DFT results

[DFT-r2SCAN] orthorhombic SnZn₅Li₆ in Immm, #71: shear sound speed (polycrystalline) = 2.475 km/s, Debye temperature from elastic wave velocities = 328.7 K
[PET-MAD-S 1.6+D3(BJ) (machine-learned potential)] monoclinic Tl₃Cs₂I₄Br in C2/m, #12: shear sound speed (polycrystalline) = 0.991 km/s, Debye temperature from elastic wave velocities = 92.03 K
[MACE-MPA-0 (machine-learned potential)] monoclinic Ni₂PdPtSi₃Ge in Pm, #6: shear sound speed (polycrystalline) = 2.792 km/s, Debye temperature from elastic wave velocities = 386.9 K
[PET-OMat-S (machine-learned potential)] Hf3Zr2TiAg6 in Cmm2: shear sound speed (polycrystalline) = 2.170 km/s, Debye temperature from elastic wave velocities = 268.4 K
[DFT-PBEsol] monoclinic Y₆AsS₅ in C2/m, #12: shear sound speed (polycrystalline) = 3.172 km/s, Debye temperature from elastic wave velocities = 381.9 K
[PET-OMat-S (machine-learned potential)] tetragonal In₁₂PtPdCa₂ in I4/mmm, #139: shear sound speed (polycrystalline) = 1.484 km/s, Debye temperature from elastic wave velocities = 166.8 K
[MACE-MPA-0 (machine-learned potential)] PdNi5Te3Se5 in Cm: shear sound speed (polycrystalline) = 1.861 km/s, Debye temperature from elastic wave velocities = 230.4 K
[PET-OMAD-S (machine-learned potential)] monoclinic Au₂Ir₂Rh₃RuMg₈ in Pm, #6: shear sound speed (polycrystalline) = 2.550 km/s, Debye temperature from elastic wave velocities = 342.8 K
[DFT-PBEsol] tetragonal K₄Cs₄Te₃Se in I4mm, #107: shear sound speed (polycrystalline) = 1.247 km/s, Debye temperature from elastic wave velocities = 118.1 K
[PET-OMat-S (machine-learned potential)] monoclinic AuAg₅Pd₃Mn₂ in Cm, #8: shear sound speed (polycrystalline) = 1.899 km/s, Debye temperature from elastic wave velocities = 249.3 K
[DFT-r2SCAN] tetragonal Co₂RbSe₂ in I4/mmm, #139 (remark: doubtful: it relaxed to a cell whose proportions differ from the given one's by over 8%): shear sound speed (polycrystalline) = 2.120 km/s, Debye temperature from elastic wave velocities = 250.3 K
[MACE-MPA-0 (machine-learned potential)] La5AsP3Sb in Cm: shear sound speed (polycrystalline) = 2.720 km/s, Debye temperature from elastic wave velocities = 290.2 K
[PET-MAD-S 1.6 (machine-learned potential)] Ag2In2TeS3 in C2: shear sound speed (polycrystalline) = 1.542 km/s, Debye temperature from elastic wave velocities = 173.8 K
[SevenNet-0 (machine-learned potential)] orthorhombic Ir₁₀MoV in Imm2, #44: shear sound speed (polycrystalline) = 1.912 km/s, Debye temperature from elastic wave velocities = 264.1 K
[SevenNet-0 (machine-learned potential)] cubic Al₄Mn₄W₃CrMo₄ in P-43m, #215 (remark: not the ground state): shear sound speed (polycrystalline) = 2.161 km/s, Debye temperature from elastic wave velocities = 299.7 K
[PET-MAD-S 1.6 (machine-learned potential)] monoclinic Mo₁₀NbTa in C2/m, #12: shear sound speed (polycrystalline) = 2.901 km/s, Debye temperature from elastic wave velocities = 381.4 K
[PET-MAD-S 1.6 (machine-learned potential)] Cs2Rb4Au6Sb3As in Pm: shear sound speed (polycrystalline) = 1.079 km/s, Debye temperature from elastic wave velocities = 111.6 K
[DFT-PBEsol] trigonal Al₂AsSb in P3m1, #156: shear sound speed (polycrystalline) = 2.818 km/s, Debye temperature from elastic wave velocities = 315.8 K
[DFT-HSE06] tetragonal Sn₂BaGe in I-42m, #121: shear sound speed (polycrystalline) = 1.851 km/s, Debye temperature from elastic wave velocities = 198.7 K
[DFT-PBEsol] tetragonal Ni₆Fe in I4/mmm, #139: shear sound speed (polycrystalline) = 3.397 km/s, Debye temperature from elastic wave velocities = 515.7 K
[PET-OMat-S (machine-learned potential)] Ir3Fe3Ni in Cmcm (remark: not the ground state): shear sound speed (polycrystalline) = 2.509 km/s, Debye temperature from elastic wave velocities = 353.7 K
[PET-OMat-S (machine-learned potential)] rhombohedral Ni₃CuPdSc in R3m, #160: shear sound speed (polycrystalline) = 2.934 km/s, Debye temperature from elastic wave velocities = 413.8 K
[Stillinger-Weber (force field)] Hg6ZnCdTe8 in P1: shear sound speed (polycrystalline) = 1.449 km/s, Debye temperature from elastic wave velocities = 150.9 K
[PET-OMAD-S (machine-learned potential)] orthorhombic Ag₃Pt₂Pd₃ in Amm2, #38: shear sound speed (polycrystalline) = 1.992 km/s, Debye temperature from elastic wave velocities = 268.6 K
[PET-MAD-S 1.6 (machine-learned potential)] triclinic Bi₆SbAs₃Se₄ in P1, #1: shear sound speed (polycrystalline) = 1.400 km/s, Debye temperature from elastic wave velocities = 149.6 K
[PET-OMat-S (machine-learned potential)] orthorhombic Cu₄Co₁₀VTa in Cmmm, #65: shear sound speed (polycrystalline) = 2.825 km/s, Debye temperature from elastic wave velocities = 416.4 K
[DFT-r2SCAN] triclinic Hf₃Ba₃As₂P₄ in P-1, #2: shear sound speed (polycrystalline) = 2.643 km/s, Debye temperature from elastic wave velocities = 297.4 K
[rigid-ion Morse (force field)] monoclinic Ca₄SrBaO₆ in C2/m, #12: shear sound speed (polycrystalline) = 3.446 km/s, Debye temperature from elastic wave velocities = 461.6 K
[EAM (force field)] monoclinic Co₂Fe₄Ti₇ in C2/m, #12: shear sound speed (polycrystalline) = 3.030 km/s, Debye temperature from elastic wave velocities = 415.7 K
[PET-OMat-S (machine-learned potential)] cubic La₄Se₃S in Pm-3m, #221: shear sound speed (polycrystalline) = 2.033 km/s, Debye temperature from elastic wave velocities = 224.3 K
[MACE-MPA-0 (machine-learned potential)] triclinic Sn₂KRb₃I₁₂ in P1, #1: shear sound speed (polycrystalline) = 0.745 km/s, Debye temperature from elastic wave velocities = 69.84 K
[PET-MAD-S 1.6+D3(BJ) (machine-learned potential)] monoclinic Ag₃Sc₃Te₄Se₂ in C2/m, #12: shear sound speed (polycrystalline) = 1.715 km/s, Debye temperature from elastic wave velocities = 198.2 K